BN (F-43m), interstitial Cu, charge -1 / HSE06 (partly with r2SCAN force constants) + T-matrix (remark: not checked against measurements; the defect's scattering is probably a little low; a charged defect's resonance can depend on the cell's size; from a small supercell, whose images affect the defect strongly) / lowest phonon scattering resonance frequency (sharp or broad) from phase-shift analysis 5.3 THz
elementary step H2O* → OH* + H* on the Si-precovered (15.3 per nm²) Si-terminated IrSi(011) surface, axes b < a < c, surface cell area 1.57 nm² / harmonic transition-state theory on r2SCAN+rVV10//rev-vdW-DF2 (remark: the same calculation in rev-vdW-DF2 missed its lab check on clean surfaces' barriers; the surface itself rearranges; the layer is metastable) / log10(kf/s⁻¹) at 200 °C 12.7 / log10(kf/s⁻¹) at 300 °C 12.6 / log10(kf/s⁻¹) at 400 °C 12.6 / log10 of the reverse rate coefficient in s⁻¹ per surface site at 300 °C, for unit coverages of the reacting species -5.4
alpha-Al2O3, Ga_Al-Va_Al pair, charge 0, spin 3/2, about C1 symmetry, nucleus: O with 4 Al at 1.86 to 2.07 Å, 5.56 Å from the atom with the most spin / r2SCAN on HSE06 geometries (remark: a state with opposed spins is lower; the ground state is unsure) / ¹⁷O NQCC 3.37 MHz / N↑ − N↓ in the atom's Voronoi cell 0.152 electrons
H interstitial near the Al2O3–Ge(001) interface, 0.3 Å into the Ge from interface 2, the lower (001) face of Ge against Al2O3, bonded to 1 O at charge +1, bonded to 1 O at charge -1 / HSE06 (remark: one site in one model; the H stays a proton, with its electrons on the stack's own atoms; its depth differs with its charge; this method missed its lab check; includes rebonding) / mass-weighted displacement ΔQ between charge states +1 and -1 14.9 amu^½ Å
fragmentation SiFCH3(a) → CH3(a) + SiF(a) on (210)-oriented HfSi with silicon termination (axis convention b < c < a) / harmonic transition-state theory on r2SCAN+rVV10//rev-vdW-DF2 (remark: the same calculation in rev-vdW-DF2 missed its lab check on barriers) / log10(kf/s⁻¹) at 200 °C -1.8 / log10(kf/s⁻¹) at 300 °C 0.8 / log10(kf/s⁻¹) at 400 °C 2.6 / log10 of the reverse rate coefficient in s⁻¹ per surface site at 300 °C, for unit coverages of the reacting species 10.2
monoclinic ZrO2 (P21/c), vanadium (V, which isn't a vacancy) on Zr's site, charge -1, spin 1, about C1 symmetry, nucleus: O with 1 V at 2.13 Å and 3 Zr at 2.13 to 2.24 Å, 2.13 Å from the atom with the most spin / PBEsol on HSE06 geometries / isotropic ¹⁷O HFCC 2.14 MHz / anisotropic part b of the ¹⁷O hyperfine interaction (A∥ = a_iso + 2b) -1.56 MHz / ¹⁷O NQCC -1.26 MHz / N↑ − N↓ in the atom's Voronoi cell 0.015 electrons
InGaZnO4 (indium gallium zinc oxide), O primary knock-on atom (PKA), layered, ordered Ga/Zn sites, lattice constants b < a < c, 2 Ga + 2 Zn neighbours, 182 atoms, T = 0 K, PKA direction [0.73 1 0.09], 38° from the nearest bond direction, impact parameter 0.5 Å on the O atom 3.2 Å along the path, single run with E_PKA = 15.7 eV / r2SCAN molecular dynamics (remark: may be off, as a trajectory didn't conserve energy well) / time at which the potential energy reaches its maximum 99.5 fs / recoil atom displacement at peak potential energy 3.83 Å / shortest Ga-Ga interatomic distance in the supercell during the trajectory 2.97 Å / minimum Ga–In distance reached in the cell 3.30 Å / minimum Ga–O distance reached in the cell 1.41 Å / minimum Ga–Zn distance reached in the cell 2.56 Å
substitutional tantalum on an zirconium site in a-Cu50Zr50, averaged over sites / RPBE on r2SCAN geometries (remark: the same calculation in r2SCAN missed its lab check; a learned potential made the glass; only 1 site gave a value; sites were chosen for an easy hop of the host's atom) / difference in vacancy-mediated diffusion activation energy from Zr self-diffusion, taken as barrier difference less vacancy binding energy 0.70 eV
α-cristobalite SiO2(101) surface with 4.9 single silanols/nm², etch step (*NH)2(*O)SiF + HF(g) + NH3(g) → (*NH)2SiF2 + *OH + NH3(g) (HF breaking the Si-O back bond, with NH3 as the proton's relay; NH in place of two of the site's O neighbours), 1.63 nm² surface cell / r2SCAN+rVV10 (remark: a proton is already shared or passed in the adsorbed state; the saddle covers only a later part of the step) / ZPE correction to Ea (adsorbed state → TS) -0.01 eV
vacancy-compensated Sc-doped Pca2₁ HfO2, Sc on 6.25% of cation sites and vacancies on 1.56% of O sites, (111)-oriented film at -1% epitaxial strain, biaxial, one Hf30Sc2O63 special quasirandom structure, uniform switching through the Pbcm phase, oxygen ions passing through the cation planes / LDA (remark: not checked against measurements) / energy barrier to polarisation reversal, ΔEb 156.0 meV per formula unit / E_reversed − E_initial (dopants fixed in place) 4.8 meV per formula unit / ferroelectric polarization Ps along c, half of the total reversal 2P_s 66.3 μC/cm²
N on O's site near the interface of amorphous Al2O3 on amorphous InGa3Zn2O8, 1.8 Å into the amorphous Al2O3 from interface 1, at a site bonded to 2 Al + 1 Ga / HSE06 (remark: one site in one model; this method missed its lab check) / U_eff (q = 0) 0.54 eV
vitreous HfSiO4, reaction Si-O + HBr → Si-Br + H-O of one molecule with one Si-O bond, for cleavage of one typical 1.63 Å bond between the Si under attack (bound to 4 O) and the departing O (bound to 1 Si and 1 Hf, bond angle 137°) / r2SCAN+rVV10 (remark: a learned potential made the glass; other bonds change too; the molecule splits at another bond first) / ΔE_ZPE for the reaction (starting from the free gas and the empty glass) 0.15 eV